First-principles data

r2SCAN predicts that half-Heusler PtHfGe has a formation energy of -1.09 eV/atom.